DFT results

When the gas-phase reaction Zn(OMe)2 + H2O → Zn(OH)(OMe) + MeOH is calculated with ωB97M(2)//PBE0-D3(BJ) (remark: not checked against measurements), the reaction enthalpy at 298 K is -6.8 kJ/mol. When the gas-phase reaction GeCl3(NHEt) → GeCl3(NH2) + C2H4 is calculated with r2SCAN-D4//PBE0-D3(BJ) (remark: not checked against measurements), the reaction enthalpy at 298 K is 75.5 kJ/mol. When the gas-phase reaction between SiHCl₃ and atomic H yielding SiHCl₂ and HCl by abstraction is calculated with r2SCAN-D4//ωB97X-D3(BJ), the reaction enthalpy at 298 K is 23.7 kJ/mol. We ran RPBE//PBE0-D3(BJ) on the gas-phase reaction WOF → WO + F (remark: spin-orbit coupling is treated only roughly; a ground state's spin is unsure) and found that its reaction enthalpy at 298 K is 569.9 kJ/mol. When the gas-phase ligand exchange Ga(C2H5)3 + BH3 → GaH(C2H5)2 + BH2CH2CH3 is calculated with PW6B95-D3(BJ)//ωB97X-D3(BJ) (remark: not checked against measurements), the reaction enthalpy at 298 K is -31.9 kJ/mol. We ran PW6B95-D3(BJ)//ωB97X-D3(BJ) on the gas-phase oxidative addition Rh(C2H4)Cp + H2O → RhH(C2H4)Cp(OH) (remark: the same calculation in ωB97M-V missed its lab check on transition metals' reaction enthalpies) and found that its reaction enthalpy at 298 K is -10.8 kJ/mol. We ran r2SCAN-D4//PBE0-D3(BJ) on the gas-phase reaction MoHF4 → MoF3 + HF (remark: not checked against measurements) and found that its reaction enthalpy at 298 K is 95.8 kJ/mol. We ran optB88-vdW//PBE0-D3(BJ) on the gas-phase reaction Sc(N(CH3)2)3 → ScH(N(CH3)2)2 + CH3NCH2 (remark: not checked against measurements) and found that its reaction enthalpy at 298 K is 186.4 kJ/mol. We ran CCSD(T)//ωB97X-D3(BJ) on the gas-phase ligand exchange TiBr4 + Zn(C2H5)2 → Ti(C2H5)Br3 + Zn(C2H5)Br (remark: not checked against measurements) and found that its reaction enthalpy at 298 K is -25.0 kJ/mol. We ran CCSD(T)//PBE0-D3(BJ) on the gas-phase reaction CH3C(O)CHCCH2 → CH3CO + CH2CCH (remark: not checked against measurements) and found that its reaction enthalpy at 298 K is 315.9 kJ/mol. When the gas-phase silylation InCl3 + SiH2Cl2 → In(SiHCl2)Cl2 + HCl is calculated with PW6B95-D3(BJ)//ωB97X-D3(BJ) (remark: not checked against measurements), the reaction enthalpy at 298 K is 64.2 kJ/mol. When the gas-phase reaction CH2CHNH2 → C2H2 + NH3 is calculated with optB88-vdW//PBE0-D3(BJ) (remark: not checked against measurements), the reaction enthalpy at 298 K is 147.9 kJ/mol. We ran CCSD(T)//ωB97X-D3(BJ) on the ligand-exchange pathway from SiHCl₃ + AlI₃ to SiCl₃I + AlHI₂ in the gas phase (remark: not checked against measurements) and found that its reaction enthalpy at 298 K is 75.0 kJ/mol. When the gas-phase reaction AlF3 + NH3 → AlF2(NH2) + HF is calculated with CCSD(T)//PBE0-D3(BJ) (remark: not checked against measurements), the reaction enthalpy at 298 K is 76.3 kJ/mol. We ran CCSD(T)//ωB97X-D3(BJ) on the gas-phase conversion of Co(CH₂CHCH₂)(CO)₃ to Co(NH₂NH)(CO)₃ via protonolysis by N₂H₄ with release of CH₃CHCH₂ (remark: the same calculation in ωB97M-V missed its lab check on transition metals' reaction enthalpies; a large T1 diagnostic) and found that its reaction enthalpy at 298 K is 33.8 kJ/mol. We ran PW6B95-D3(BJ)//ωB97X-D3(BJ) on the gas-phase protolysis Ir(CH2CHCH2)(CO)3 + HCOOH → Ir(HCOO)(CO)3 + CH3CHCH2 (remark: the same calculation in ωB97M-V missed its lab check on transition metals' reaction enthalpies) and found that its reaction enthalpy at 298 K is -22.2 kJ/mol. When the gas-phase reaction Zr(OiPr)4 + H2O → Zr(OH)(OiPr)3 + iPrOH is calculated with r2SCAN-D4//PBE0-D3(BJ) (remark: not checked against measurements; a structure keeps a stray imaginary mode), the reaction enthalpy at 298 K is 12.3 kJ/mol. We ran CCSD(T)//PBE0-D3(BJ) on the gas-phase reaction AlMe3 + HF → AlMe2F + CH4 and found that its reaction enthalpy at 298 K is -198.4 kJ/mol. We ran ωB97M-V//PBE0-D3(BJ) on the gas-phase reaction YBr3 + H2O → YBr2(OH) + HBr (remark: not checked against measurements) and found that its reaction enthalpy at 298 K is 34.0 kJ/mol, its Gibbs energy of reaction at 298 K and 1 bar is 31 kJ/mol, its Gibbs energy of reaction at 500 K and 1 bar is 28 kJ/mol and its Gibbs energy of reaction at 700 K and 1 bar is 24 kJ/mol. We ran r2SCAN-D4//ωB97X-D3(BJ) on the gas-phase silylation Co(tmeda)Cl2 + Si2H6 → Co(tmeda)(SiH3)Cl + SiH3Cl (tmeda: tetramethylethylenediamine) (remark: not checked against measurements) and found that its reaction enthalpy at 298 K is 55.0 kJ/mol. We ran PBE0-D3(BJ)//ωB97X-D3(BJ) on the gas-phase silylation reaction SiH(CH₃)₃ + SiH₄ → CH₃Si(CH₃)₂SiH₃ + H₂ (remark: not checked against measurements) and found that its reaction enthalpy at 298 K is 7.2 kJ/mol. When the gas-phase reaction TiHCl3 → TiCl2 + HCl is calculated with r2SCAN-D4//PBE0-D3(BJ) (remark: not checked against measurements), the reaction enthalpy at 298 K is 253.5 kJ/mol. When the gas-phase ligand exchange Rh(acac)3 + BH3 → RhH(acac)2 + BH2OC(CH3)(CHC(CH3)(O)) (acac: acetylacetonate) is calculated with PBE0-D3(BJ)//ωB97X-D3(BJ) (remark: not checked against measurements), the reaction enthalpy at 298 K is -123.3 kJ/mol. We ran ωB97M(2)//PBE0-D3(BJ) on the gas-phase reaction Be(NEtMe)2 → Be(NHMe)(NEtMe) + C2H4 (remark: not checked against measurements) and found that its reaction enthalpy at 298 K is 84.1 kJ/mol.